crystal, system, theory, remark, ¹⁷O C_Q [MHz]
InGaZnO4 (amorphous), "O atom (bonded to 1 In and 3 Ga at 1.85 to 2.17 Å), pristine structure from quench run 5", LAK on r²SCAN geometries, "such values missed their lab check; a learned potential made the glass; the sign means little, as η is near 1", 2.83
amorphous In2O3, "O atom (bonded to 3 In; 2.73 Å from the defect) at interstitial H (charge -1; as H on metal; nearest metals In at 1.9 Å, In at 2.0 Å, In at 2.9 Å, In at 3.1 Å and In at 3.1 Å)", LAK on r²SCAN geometries, such values missed their lab check; a learned potential made the glass; usually not the lowest form at this charge, 3.07
amorphous In-Ga-Zn-O (In:Ga:Zn = 3:1:2), "O atom (bonded to 2 In and 1 Zn at 1.90 to 2.06 Å), pristine structure from quench run 1", HSE06 on r²SCAN geometries, such values missed their lab check; a learned potential made the glass, 5.60
amorphous In-Ga-Zn-O (In:Ga:Zn = 4:2:3), "O atom (bonded to 1 In, 2 Ga and 1 Zn at 1.86 to 2.42 Å), pristine structure from quench run 3", LAK on r²SCAN geometries, such values missed their lab check; a learned potential made the glass, -1.46